| Compound | Symmetry | Functional | Computed electronic band gap [eV] |
|---|---|---|---|
| Pb2TeS | Pmmm, no. 47 | HISS | 0.7 |